Calculated properties

We ran hybrid DFT (HSE06) on the point defect Se(C) in cubic diamond (C) (charge +1, spin 1/2, about Cs symmetry, nucleus: C with 4 C at 1.52 to 1.57 Å, 2.45 Å from the atom with the most spin, mean of 2 alike) and found that its isotropic ¹³C hyperfine coupling constant is 47.0 MHz, its ¹³C anisotropic hyperfine parameter b (A∥ = a + 2b) is 0.83 MHz, its net spin within the atom's Voronoi cell is 0.024 electrons, its l = 0 projected spin population in the atom's PAW sphere is 0.006 electrons and its integrated p spin density inside the atomic PAW sphere is -0.002 electrons.
We ran hybrid DFT (HSE06) on Be substituting for Si neighboring vanadium substituting for Si in 4H-SiC (P63mc, hexagonal) (4H polytype, charge -2, spin 1/2, on the hexagonal site of Si and the quasi-cubic site of Si, about Cs symmetry, nucleus: C with 2 Si at 1.83 Å, 1 V at 1.85 Å and 1 Be at 1.96 Å, 1.85 Å from the atom with the most spin) and found that its isotropic ¹³C hyperfine coupling constant is -24.8 MHz, its ¹³C anisotropic hyperfine parameter b (A∥ = a + 2b) is -3.25 MHz, its net spin within the atom's Voronoi cell is -0.067 electrons, its l = 0 projected spin population in the atom's PAW sphere is -0.005 electrons and its integrated p spin density inside the atomic PAW sphere is -0.046 electrons.